Relaxed structures from a DFT study of these cases:
- C on Ga's site with added H near the interface of Al2O3 on GaN(0001)
- C on Ga's site near the interface of Al2O3 on GaN(0001)

They can include metastable forms and reference structures, such as a clean host or a free molecule. Learned potentials proposed many of the starting structures, and made any amorphous part.

A periodic cell (Al52CGa74H5N75O79, charge +6), relaxed in HSE06:
286
Lattice="11.4785 0 0 -0.4415 11.47 0 -0.3313 -0.3754 23.6772" pbc="T T T"
N 7.873 5.487 0.041
N 0.816 10.076 0.033
N 8.754 2.446 0.09
N 2.544 3.999 0.093
N 10.961 4.788 0.113
N 6.568 0.157 0.227
N 0.361 1.693 0.214
N 4.776 6.26 0.155
N 1.707 7.064 0.243
N 6.983 8.544 0.159
N 3.939 9.35 0.2
N 9.173 10.892 0.245
N 10.058 7.828 0.283
Ga 5.209 1.478 0.628
Ga 7.376 3.731 0.647
Ga 2.186 2.196 0.675
Ga 10.472 3.022 0.726
Ga 4.349 4.472 0.707
Ga 2.571 10.603 0.691
Ga 10.975 11.324 0.734
Ga 8.323 0.725 0.823
Ga 1.226 5.255 0.752
Ga 9.582 6.004 0.777
Ga 6.576 6.745 0.758
Ga 3.508 7.56 0.794
Ga 0.352 8.343 0.799
Ga 8.701 9.088 0.847
Ga 5.699 9.821 0.821
N 5.242 1.455 2.636
N 10.484 3.003 2.694
N 7.406 3.736 2.674
N 4.351 4.514 2.686
N 1.215 5.292 2.709
N 9.614 6.02 2.748
N 6.547 6.801 2.74
N 2.562 10.605 2.681
N 10.947 11.372 2.707
N 8.308 0.699 2.774
N 2.13 2.22 2.771
N 3.453 7.561 2.752
N 0.355 8.332 2.763
N 8.727 9.101 2.797
N 5.664 9.865 2.779
Ga 3.522 0.896 3.197
Ga 0.282 1.704 3.217
Ga 2.588 4.091 3.238
Ga 5.659 3.229 3.308
Ga 7.845 5.505 3.34
Ga 4.79 6.292 3.342
Ga 1.689 7.053 3.339
Ga 10.044 7.803 3.333
Ga 3.894 9.344 3.331
Ga 0.804 10.12 3.287
Ga 6.539 0.191 3.357
Ga 8.722 2.495 3.351
Ga 10.941 4.766 3.356
Ga 6.969 8.576 3.394
Ga 9.172 10.881 3.354
N 3.475 0.935 5.228
Ga 2.139 2.244 5.192
N 6.53 0.199 5.339
N 0.333 1.723 5.258
N 8.748 2.476 5.336
N 5.637 3.241 5.294
N 2.557 4.06 5.259
N 10.943 4.761 5.342
N 7.844 5.531 5.319
N 4.757 6.321 5.324
N 1.667 7.047 5.323
N 10.049 7.817 5.329
N 3.854 9.373 5.341
N 0.787 10.134 5.281
N 6.969 8.617 5.371
N 9.201 10.891 5.363
Ga -0.074 -0.05 5.793
Ga 0.34 8.332 5.763
Ga 2.54 10.662 5.789
Ga 5.206 1.475 5.936
Ga 7.406 3.749 5.93
Ga 4.329 4.528 5.911
Ga 9.601 6.03 5.937
Ga 6.532 6.816 5.938
Ga 3.421 7.577 5.937
Ga 8.3 0.695 5.963
Ga 10.502 2.989 5.967
Ga 1.212 5.275 5.964
Ga 8.747 9.1 5.961
Ga 5.628 9.892 5.951
H 1.948 2.241 7.214
N 0.429 8.341 7.827
N 8.349 0.639 7.946
N 5.136 1.453 7.905
N 7.393 3.733 7.895
N 4.299 4.561 7.868
N 9.59 6.015 7.919
N 6.53 6.856 7.904
N 3.345 7.622 7.923
N 5.527 9.915 7.927
N 2.203 10.812 7.932
N 0.228 -0.081 7.986
N 10.517 2.939 7.952
N 1.186 5.277 7.963
N 8.791 9.107 7.953
C 0.877 10.619 8.097
N 2.078 2.296 8.212
Ga 8.716 2.462 8.547
Ga 5.609 3.264 8.503
Ga 4.763 6.345 8.491
Ga 6.92 8.662 8.524
Ga 6.506 0.22 8.562
Ga 2.591 4.103 8.615
Ga 10.882 4.748 8.605
Ga 7.791 5.514 8.554
N 0.645 9.324 8.553
Ga 3.776 9.373 8.593
Ga 3.434 1.027 8.69
Ga 1.718 6.951 8.69
Ga 9.811 7.695 8.732
Ga 9.228 10.853 8.654
Ga 0.314 1.764 8.776
N 5.58 3.291 10.424
N 4.742 6.385 10.414
N 6.458 0.283 10.502
N 8.704 2.49 10.478
N 7.787 5.567 10.514
N 6.977 8.737 10.454
N 3.747 9.459 10.525
N 3.337 0.955 10.615
N 2.572 4.071 10.554
N 10.842 4.785 10.571
N 1.635 7.119 10.623
N 10.051 7.793 10.612
N 9.27 10.928 10.595
N 0.307 1.7 10.709
Ga 7.343 3.752 11.057
Ga 4.364 4.614 11.105
Ga 1.172 5.273 11.084
Ga 6.49 6.914 11.053
Ga 3.464 7.635 11.143
Ga 5.602 9.97 11.086
Ga 8.241 0.724 11.166
Ga 5.14 1.564 11.195
Ga 10.403 2.998 11.198
Ga 8.749 9.163 11.185
Ga 2.099 2.315 11.267
Ga 9.487 6.014 11.341
Ga 0.275 8.247 11.444
O 0.702 10.122 11.391
Ga 2.529 10.695 11.387
Ga 11.295 0.024 11.58
H 8.321 0.593 12.698
O 6.591 7.428 12.798
O 7.249 3.382 12.861
O 4.718 4.771 12.941
O 0.996 5.118 12.879
O 3.888 7.549 12.916
O 5.357 10.019 12.908
O 4.8 1.903 12.956
O 9.147 8.957 12.995
O 1.764 2.574 13.061
O 10.302 3.013 13.099
O 9.001 6.132 13.174
O 0.197 7.876 13.331
O 2.593 10.928 13.288
O -0.059 0.093 13.564
Al 8.119 7.655 13.673
Al 5.545 3.295 13.773
Al 0.373 3.694 13.823
Al 8.604 2.895 13.915
Al 4.025 6.088 13.931
Al 5.334 8.357 13.858
Al 4.253 10.853 14.022
Al 0.812 6.379 14.102
Al 1.138 11.151 14.341
Al 10.478 8.956 14.386
Al 2.707 2.515 14.561
O 8.566 1.269 14.71
O -0.382 5.201 14.836
O 2.453 6.18 14.769
O 6.998 8.544 14.863
Al 10.129 0.421 14.95
O 4.09 3.542 15.038
Al 9.272 5.691 14.991
O 5.118 6.84 15.044
O 4.346 9.418 15.041
O 5.221 0.605 15.164
O 6.646 2.922 15.2
O 8.949 3.963 15.209
O 9.63 7.555 15.198
O 0.591 9.724 15.252
O 9.405 10.194 15.263
O 2.168 0.979 15.412
O 1.276 3.299 15.361
Al 6.934 1.132 15.582
O 7.521 5.868 15.718
Al 7.927 9.579 15.986
Al 6.507 7.256 16.172
O 10.799 1.357 16.302
Al 7.461 4.122 16.348
O 7.013 10.974 16.404
Al 2.442 6.492 16.523
Al -0.155 5.006 16.635
Al 0.976 2.008 16.664
O 0.74 6.47 16.749
Al 4.095 9.142 16.735
Al 4.666 0.878 16.843
Al 4.345 3.949 16.769
O 2.568 8.24 16.781
Al 0.973 9.116 16.928
O 9.727 5.749 17.045
O 7.95 8.227 17.125
Al 9.597 7.539 17.196
O 6.284 1.459 17.294
O 3.806 2.345 17.347
O 5.939 4.444 17.4
O 3.236 5.204 17.416
O 5.314 7.986 17.367
O 10.778 8.866 17.426
O -0.007 3.466 17.494
O 4.025 10.738 17.543
Al 9.863 2.313 17.706
O 8.606 3.595 17.719
Al 7.284 0.26 18.014
O 8.835 0.933 18.269
O 1.583 1.425 18.258
O 1.594 9.842 18.471
Al 9.086 5.07 18.695
O 9.769 7.289 19.049
Al 3.29 2.311 19.088
Al 5.093 7.643 19.098
Al 5.896 4.602 19.24
Al 10.311 9.251 19.152
O 6.007 10.793 19.25
Al 1.58 -0.061 19.262
O -0.573 10.969 19.306
O 10.593 2.126 19.376
Al 0.318 3.411 19.425
O 2.128 3.695 19.368
Al 2.93 5.32 19.394
O 4.656 5.979 19.437
O 1.684 6.645 19.402
O 3.785 8.805 19.431
O 8.724 10.08 19.38
O 10.742 4.923 19.451
Al 4.185 10.631 19.452
Al 9.918 0.456 19.605
O 3.473 0.568 19.64
O 4.803 3.25 19.693
O 7.576 5.108 19.671
Al 1.981 8.438 19.67
Al -0.176 6.654 19.828
O 6.528 8.056 19.943
Al 7.162 9.635 19.878
O 0.18 8.5 20.118
O 1.628 -0.31 21.154
O 9.303 0.624 21.321
O 6.752 2.082 21.309
O 0.529 3.56 21.328
O 3.041 5.134 21.316
O 4.041 10.603 21.367
O 3.392 2.271 21.532
Al 5.263 2.927 21.544
O 5.831 4.76 21.502
O 2.09 8.626 21.489
O 8.985 3.837 21.572
Al 7.628 5.104 21.639
O 10.809 6.297 21.558
O 7.262 9.724 21.642
Al 3.203 0.436 21.676
O 8.04 6.884 21.722
O 4.861 7.622 21.742
O 10.053 9.246 21.738
Al 0.507 9.557 21.75
Al 8.36 2.118 21.87
Al 2.237 3.633 21.861
Al 10.619 4.508 21.905
Al 6.658 8.039 21.891
Al 4.499 5.882 21.961
Al 3.708 8.978 22.021
Al 9.644 7.51 22.12
Al 8.785 10.472 22.087
H 6.28 -0.272 22.886
H 0.032 1.318 22.869
H 1.382 6.73 22.901
N 5.283 2.858 23.627
N 3.119 0.511 23.673

A periodic cell (Al52CGa74H5N75O79, charge +6), relaxed in HSE06:
286
Lattice="11.4785 0 0 -0.4415 11.47 0 -0.3313 -0.3754 23.6772" pbc="T T T"
N 7.868 5.493 0.044
N 8.756 2.451 0.105
N 2.544 4.01 0.08
N 10.965 4.787 0.131
N 0.814 10.086 0.052
N 6.554 0.168 0.244
N 0.352 1.696 0.193
N 4.764 6.261 0.173
N 6.973 8.55 0.161
N 3.921 9.357 0.209
N 1.698 7.061 0.264
N 10.052 7.832 0.296
N 9.171 10.898 0.266
Ga 5.184 1.484 0.661
Ga 2.175 2.203 0.676
Ga 7.371 3.735 0.655
Ga 4.328 4.471 0.741
Ga 2.568 10.63 0.723
Ga 8.314 0.732 0.835
Ga 10.483 3.015 0.754
Ga 1.235 5.243 0.787
Ga 9.582 6.002 0.785
Ga 6.569 6.748 0.767
Ga 3.496 7.565 0.811
Ga 0.35 8.349 0.813
Ga 5.687 9.828 0.823
Ga 10.976 11.348 0.764
Ga 8.694 9.092 0.859
N 5.207 1.461 2.673
N 2.129 2.228 2.667
N 10.507 2.993 2.722
N 7.408 3.741 2.679
N 4.322 4.509 2.72
N 1.235 5.273 2.743
N 6.54 6.805 2.747
N 2.566 10.646 2.716
N 10.958 11.403 2.738
N 8.299 0.705 2.782
N 9.616 6.024 2.753
N 3.451 7.575 2.765
N 0.359 8.334 2.773
N 8.727 9.109 2.804
N 5.662 9.87 2.781
Ga 3.453 0.976 3.292
Ga 0.369 1.739 3.3
Ga 8.735 2.5 3.348
Ga 5.654 3.239 3.312
Ga 2.565 4.003 3.334
Ga 7.846 5.511 3.34
Ga 4.778 6.29 3.346
Ga 1.692 7.044 3.347
Ga 10.047 7.809 3.334
Ga 3.889 9.364 3.332
Ga 0.806 10.129 3.29
Ga 9.178 10.896 3.35
Ga 6.523 0.201 3.353
Ga 10.948 4.768 3.362
Ga 6.966 8.583 3.395
N 6.536 0.203 5.34
N 3.435 0.99 5.307
N 0.369 1.745 5.31
N 8.75 2.484 5.335
N 5.647 3.258 5.302
N 2.549 4.031 5.319
N 10.947 4.776 5.348
N 7.851 5.545 5.32
N 4.76 6.335 5.332
N 1.672 7.062 5.335
N 10.054 7.825 5.33
N 3.862 9.383 5.345
N 0.792 10.138 5.287
N 6.976 8.626 5.376
N 9.205 10.895 5.362
Ga -0.068 -0.034 5.757
Ga 0.343 8.344 5.765
Ga 2.549 10.679 5.762
Ga 8.31 0.703 5.947
Ga 5.213 1.484 5.908
Ga 2.118 2.268 5.938
Ga 7.415 3.762 5.917
Ga 4.323 4.541 5.904
Ga 9.61 6.04 5.934
Ga 6.537 6.825 5.933
Ga 3.424 7.59 5.938
Ga 5.633 9.898 5.947
Ga 10.507 2.998 5.95
Ga 1.223 5.286 5.961
Ga 8.756 9.106 5.957
N 0.396 8.347 7.841
N 8.378 0.642 7.939
N 5.191 1.468 7.899
N 2.119 2.308 7.936
N 10.529 2.964 7.941
N 7.42 3.751 7.887
N 4.318 4.575 7.873
N 9.604 6.029 7.92
N 6.545 6.87 7.904
N 3.357 7.636 7.936
N 5.54 9.921 7.932
N 2.234 10.791 7.932
N 0.262 -0.086 7.998
N 1.198 5.293 7.972
N 8.816 9.114 7.957
C 0.905 10.61 8.099
Ga 6.54 0.218 8.527
Ga 3.445 1.081 8.514
Ga 8.741 2.47 8.517
Ga 5.639 3.287 8.462
Ga 7.813 5.533 8.537
Ga 4.777 6.356 8.481
Ga 6.946 8.672 8.514
Ga 0.404 1.813 8.648
Ga 2.591 4.063 8.553
Ga 10.898 4.766 8.597
N 0.644 9.322 8.571
Ga 3.776 9.397 8.585
Ga 9.278 10.862 8.628
Ga 1.738 6.952 8.7
Ga 9.86 7.706 8.726
H 2.098 0.561 10.131
N 5.616 3.311 10.391
N 4.771 6.383 10.41
N 6.494 0.268 10.483
N 3.022 0.836 10.487
N 8.708 2.493 10.452
N 2.587 4.074 10.529
N 7.811 5.586 10.506
N 7.004 8.749 10.451
N 3.78 9.457 10.535
N 0.324 1.717 10.646
N 10.862 4.795 10.572
N 1.657 7.128 10.638
N 10.078 7.792 10.62
N 9.306 10.928 10.579
Ga 7.39 3.791 11.036
Ga 6.516 6.928 11.05
Ga 8.312 0.715 11.138
Ga 10.414 2.998 11.141
Ga 4.38 4.615 11.074
Ga 1.19 5.29 11.106
Ga 3.491 7.624 11.13
Ga 5.628 9.958 11.092
Ga 5.447 1.639 11.236
Ga 8.782 9.163 11.175
Ga 2.066 2.389 11.285
Ga 9.51 6.023 11.343
O 0.711 10.101 11.445
Ga 0.285 8.217 11.499
Ga 2.554 10.591 11.467
Ga -0.163 0.039 11.569
H 8.321 0.586 12.672
O 7.216 3.295 12.816
O 6.622 7.459 12.791
O 4.779 1.863 12.872
O 4.755 4.742 12.918
O 1.011 5.141 12.901
O 3.956 7.577 12.892
O 5.371 10.052 12.915
O 10.275 2.982 13.049
O 9.18 8.974 12.99
O 1.733 2.58 13.077
O 8.971 6.126 13.161
O 2.599 10.94 13.322
O 0.218 7.855 13.386
O -0.065 0.122 13.559
Al 8.151 7.674 13.676
Al 5.511 3.256 13.77
Al 0.316 3.713 13.777
Al 8.592 2.865 13.877
Al 4.11 6.1 13.875
Al 5.373 8.379 13.86
Al 4.262 10.851 14.043
Al 0.831 6.36 14.243
Al 1.117 11.184 14.347
Al 10.493 8.947 14.388
Al 2.622 2.564 14.605
O 8.544 1.25 14.692
O 11.005 5.119 14.739
O 2.571 6.141 14.691
O 7.016 8.565 14.861
Al 10.117 0.428 14.953
O 4.066 3.496 15.024
Al 9.247 5.664 14.975
O 5.166 6.846 15.026
O 4.363 9.416 15.051
O 5.206 0.622 15.164
O 6.605 2.912 15.191
O 8.883 3.939 15.175
O 9.599 7.553 15.171
O 0.592 9.756 15.26
O 9.422 10.197 15.276
O 2.108 1.022 15.424
O 1.203 3.358 15.376
Al 6.927 1.132 15.589
O 7.535 5.869 15.767
Al 7.938 9.59 15.994
Al 6.524 7.269 16.178
O 10.761 1.379 16.309
O 0.771 6.46 16.31
Al 7.44 4.115 16.352
Al 2.511 6.497 16.424
O 7.014 10.98 16.413
Al -0.111 4.938 16.51
Al 0.934 2.013 16.695
Al 4.098 9.144 16.747
Al 4.327 3.938 16.763
O 2.566 8.233 16.771
Al 4.659 0.888 16.857
Al 0.985 9.133 16.914
O 9.817 5.732 16.986
O 7.959 8.232 17.122
Al 9.591 7.506 17.157
O 6.279 1.462 17.298
O 3.791 2.346 17.364
O 5.916 4.431 17.392
O 3.202 5.2 17.376
O 5.316 7.983 17.365
O 10.806 8.792 17.425
O -0.006 3.477 17.509
O 4.018 10.742 17.539
Al 9.834 2.347 17.734
O 8.604 3.644 17.718
Al 7.275 0.262 18.027
O 8.814 0.957 18.292
O 1.563 1.424 18.267
O 1.577 9.844 18.463
Al 9.105 5.153 18.695
O 9.717 7.176 19.007
Al 3.306 2.32 19.129
Al 5.081 7.638 19.1
Al 10.312 9.271 19.121
Al 5.896 4.603 19.239
Al 1.575 -0.056 19.265
O 1.639 6.643 19.318
O 8.717 10.063 19.34
O 5.997 10.785 19.253
O -0.584 10.975 19.279
O 10.589 2.13 19.383
Al 0.318 3.416 19.439
O 2.13 3.703 19.357
Al 2.911 5.331 19.38
O 4.638 5.972 19.399
O 3.76 8.795 19.403
O 10.743 4.909 19.472
Al 4.173 10.621 19.46
Al 9.913 0.466 19.61
O 3.465 0.56 19.633
O 4.822 3.243 19.7
O 7.57 5.117 19.669
Al 1.95 8.431 19.652
Al -0.208 6.636 19.837
O 6.51 8.059 19.948
Al 7.162 9.63 19.881
O 0.135 8.475 20.09
O 1.615 -0.318 21.145
O 9.299 0.618 21.322
O 6.753 2.083 21.328
O 0.529 3.564 21.33
O 3.024 5.159 21.3
O 4.019 10.585 21.359
O 3.378 2.276 21.5
O 5.818 4.771 21.506
O 2.06 8.612 21.469
Al 5.266 2.932 21.564
O 8.981 3.841 21.584
Al 7.623 5.11 21.641
O 10.796 6.301 21.568
O 7.274 9.721 21.641
Al 3.191 0.434 21.686
O 8.034 6.893 21.723
O 4.84 7.622 21.74
O 10.054 9.253 21.747
Al 0.492 9.561 21.773
Al 8.362 2.123 21.889
Al 2.234 3.648 21.867
Al 10.617 4.505 21.924
Al 6.646 8.043 21.899
Al 4.482 5.881 21.985
Al 3.677 8.969 22.033
Al 9.635 7.515 22.14
Al 8.786 10.477 22.113
H 0.002 1.315 22.85
H 6.258 -0.245 22.901
H 1.369 6.712 22.922
N 5.27 2.863 23.643
N 3.115 0.517 23.655

A periodic cell (Al52CGa74H5N75O79, charge +5, net moment 1 μB), relaxed in HSE06:
286
Lattice="11.4785 0 0 -0.4415 11.47 0 -0.3313 -0.3754 23.6772" pbc="T T T"
N 7.87 5.495 0.046
N 8.756 2.452 0.108
N 2.541 4.014 0.081
N 10.966 4.79 0.143
N 0.812 10.088 0.05
N 6.554 0.17 0.247
N 0.35 1.697 0.198
N 4.761 6.265 0.179
N 6.974 8.553 0.166
N 3.92 9.36 0.215
N 1.697 7.065 0.268
N 10.053 7.835 0.295
N 9.173 10.9 0.268
Ga 5.182 1.486 0.668
Ga 2.172 2.205 0.685
Ga 7.37 3.737 0.663
Ga 4.325 4.474 0.75
Ga 2.563 10.632 0.735
Ga 8.315 0.732 0.844
Ga 10.483 3.015 0.767
Ga 1.236 5.249 0.803
Ga 9.582 6.008 0.801
Ga 6.568 6.751 0.776
Ga 3.492 7.569 0.826
Ga 0.349 8.353 0.824
Ga 5.686 9.829 0.835
Ga 10.978 11.347 0.779
Ga 8.697 9.094 0.872
N 5.202 1.463 2.671
N 2.125 2.232 2.668
N 10.504 2.994 2.728
N 7.403 3.743 2.68
N 4.318 4.512 2.722
N 6.536 6.808 2.75
N 2.555 10.647 2.722
N 10.959 11.401 2.745
N 8.297 0.706 2.786
N 1.232 5.281 2.754
N 9.613 6.031 2.763
N 3.442 7.58 2.775
N 0.354 8.337 2.773
N 8.729 9.111 2.813
N 5.657 9.872 2.787
Ga 3.446 0.976 3.303
Ga 0.367 1.737 3.315
Ga 5.649 3.239 3.323
Ga 2.56 4.006 3.346
Ga 0.799 10.121 3.328
Ga 6.519 0.205 3.364
Ga 8.731 2.502 3.359
Ga 10.944 4.771 3.375
Ga 7.842 5.514 3.352
Ga 4.771 6.294 3.357
Ga 1.679 7.056 3.378
Ga 10.053 7.815 3.369
Ga 6.965 8.586 3.407
Ga 3.881 9.37 3.351
Ga 9.18 10.899 3.371
N 6.528 0.209 5.341
N 3.426 0.991 5.3
N 0.365 1.747 5.309
N 8.742 2.489 5.337
N 5.638 3.257 5.303
N 2.543 4.034 5.324
N 7.841 5.545 5.324
N 4.752 6.339 5.334
N 0.782 10.124 5.313
N 10.94 4.778 5.352
N 1.656 7.073 5.355
N 10.056 7.829 5.354
N 6.971 8.629 5.378
N 3.852 9.393 5.355
N 9.204 10.902 5.37
Ga -0.064 -0.031 5.808
Ga 2.534 10.689 5.797
Ga 5.197 1.484 5.929
Ga 7.403 3.762 5.931
Ga 4.318 4.544 5.914
Ga 6.529 6.828 5.945
Ga 0.334 8.342 5.899
Ga 8.303 0.705 5.956
Ga 2.116 2.268 5.951
Ga 10.502 2.998 5.956
Ga 1.216 5.291 5.973
Ga 9.6 6.04 5.952
Ga 3.415 7.596 5.951
Ga 8.752 9.112 5.975
Ga 5.628 9.902 5.956
N 0.252 -0.065 7.944
N 8.366 0.65 7.938
N 5.16 1.463 7.9
N 2.114 2.317 7.939
N 10.52 2.962 7.943
N 7.402 3.748 7.895
N 4.313 4.579 7.874
N 9.584 6.025 7.929
N 6.534 6.869 7.91
N 3.358 7.639 7.938
N 5.538 9.922 7.931
N 2.213 10.798 7.933
N 1.188 5.304 7.974
N 0.303 8.296 7.961
N 8.794 9.12 7.965
C 0.887 10.602 8.132
Ga 6.522 0.225 8.536
Ga 8.728 2.473 8.52
Ga 5.619 3.276 8.481
Ga 2.58 4.078 8.547
Ga 7.806 5.537 8.544
Ga 4.761 6.363 8.485
Ga 6.951 8.671 8.514
Ga 3.406 1.081 8.593
Ga 0.406 1.807 8.633
Ga 10.888 4.77 8.586
Ga 3.762 9.408 8.562
Ga 9.276 10.869 8.612
Ga 1.681 7.019 8.652
Ga 9.967 7.74 8.659
N 0.559 9.394 8.716
H 0.598 9.857 10.271
N 5.589 3.284 10.409
N 4.752 6.386 10.415
N 6.478 0.278 10.482
N 8.706 2.491 10.456
N 2.582 4.055 10.516
N 7.774 5.556 10.512
N 7.001 8.736 10.454
N 3.772 9.461 10.513
N 3.345 0.975 10.557
N 0.333 1.714 10.628
N 10.856 4.793 10.569
N 1.652 7.103 10.637
N 10.058 7.768 10.617
N 9.289 10.926 10.574
Ga 7.343 3.744 11.042
Ga 6.499 6.919 11.044
Ga 8.249 0.726 11.135
Ga 5.16 1.557 11.145
Ga 10.413 3.002 11.126
Ga 4.372 4.607 11.062
Ga 1.202 5.25 11.084
Ga 3.473 7.637 11.123
Ga 5.634 9.967 11.063
Ga 2.104 2.317 11.22
Ga 8.782 9.152 11.156
Ga 9.467 5.997 11.311
O 0.711 10.092 11.25
Ga 2.64 10.737 11.361
Ga 0.236 8.015 11.549
Ga 11.237 0.119 11.562
H 8.381 0.598 12.667
O 7.242 3.331 12.844
O 6.605 7.454 12.791
O 4.854 1.786 12.941
O 4.755 4.721 12.915
O 1.007 5.142 12.893
O 3.945 7.571 12.887
O 5.366 10.056 12.891
O 1.756 2.565 13.032
O 10.299 2.957 13.049
O 9.189 8.966 12.989
O 8.975 6.134 13.158
O 2.571 10.928 13.251
O 0.23 7.846 13.413
O -0.05 0.077 13.514
Al 8.137 7.676 13.656
Al 5.544 3.227 13.752
Al 0.346 3.692 13.758
Al 5.349 8.399 13.84
Al 8.613 2.863 13.873
Al 4.122 6.091 13.86
Al 4.265 10.914 13.989
Al 0.846 6.331 14.258
Al 1.137 11.172 14.327
Al 10.483 8.945 14.394
Al 2.661 2.542 14.552
O 8.552 1.253 14.702
O 11.014 5.103 14.745
O 2.583 6.123 14.69
Al 10.118 0.424 14.943
O 7.014 8.571 14.852
O 4.081 3.489 15.022
Al 9.247 5.665 14.954
O 5.153 6.863 15.025
O 4.339 9.456 15.014
O 5.213 0.607 15.196
O 6.61 2.906 15.21
O 8.893 3.94 15.175
O 9.61 7.548 15.181
O 1.236 3.328 15.343
O 0.594 9.758 15.251
O 9.423 10.198 15.273
O 2.139 1.003 15.393
Al 6.927 1.134 15.597
O 7.535 5.87 15.76
Al 7.935 9.59 15.988
Al 6.521 7.273 16.162
O 10.786 1.371 16.286
Al 7.445 4.112 16.343
O 0.784 6.45 16.312
Al 2.527 6.494 16.419
O 7.021 10.98 16.418
Al -0.124 4.948 16.518
Al 0.963 2.01 16.665
Al 4.102 9.158 16.709
Al 4.335 3.931 16.752
O 2.573 8.235 16.755
Al 4.666 0.884 16.872
Al 0.993 9.136 16.909
O 9.811 5.738 17.003
O 7.959 8.233 17.116
Al 9.592 7.514 17.156
O 6.287 1.457 17.317
O 3.802 2.345 17.373
O 5.923 4.431 17.392
O 3.213 5.198 17.376
O 5.316 8.001 17.351
O 10.814 8.797 17.417
O 0.006 3.473 17.488
O 4.022 10.734 17.546
Al 9.856 2.336 17.716
O 8.615 3.63 17.71
Al 7.288 0.258 18.032
O 1.568 1.409 18.241
O 8.833 0.952 18.28
O 1.585 9.84 18.46
Al 9.104 5.127 18.686
O 9.731 7.22 19.013
Al 3.318 2.323 19.135
Al 5.084 7.646 19.085
Al 10.31 9.255 19.124
Al 5.9 4.609 19.235
Al 1.579 -0.059 19.255
O 2.133 3.701 19.349
O 1.646 6.643 19.318
O 8.717 10.066 19.337
O 6.003 10.786 19.258
O -0.58 10.966 19.278
O 10.604 2.13 19.373
Al 0.322 3.424 19.432
O 10.75 4.92 19.445
Al 2.919 5.331 19.374
O 4.646 5.979 19.391
O 3.764 8.793 19.414
Al 4.177 10.618 19.46
Al 9.922 0.464 19.607
O 3.469 0.561 19.631
O 4.827 3.251 19.708
O 7.578 5.114 19.665
Al 1.958 8.432 19.658
Al -0.205 6.643 19.835
O 6.509 8.059 19.945
Al 7.166 9.629 19.883
O 0.148 8.48 20.097
O 1.619 -0.317 21.14
O 9.303 0.62 21.319
O 6.759 2.094 21.328
O 0.53 3.579 21.324
O 3.033 5.158 21.296
O 4.021 10.588 21.362
O 3.374 2.279 21.496
O 5.822 4.781 21.508
O 2.066 8.613 21.475
Al 5.27 2.939 21.572
O 8.989 3.844 21.585
O 10.792 6.298 21.563
O 7.279 9.721 21.641
Al 3.19 0.435 21.691
Al 7.626 5.113 21.652
O 8.034 6.896 21.721
O 4.844 7.625 21.747
O 10.054 9.253 21.742
Al 0.497 9.563 21.775
Al 8.366 2.125 21.895
Al 2.235 3.653 21.873
Al 10.62 4.507 21.943
Al 6.646 8.045 21.906
Al 4.484 5.886 21.993
Al 3.68 8.973 22.042
Al 9.635 7.516 22.142
Al 8.789 10.479 22.117
H 6.258 -0.246 22.905
H -0.002 1.311 22.855
H 1.371 6.715 22.927
N 5.268 2.866 23.641
N 3.112 0.518 23.656
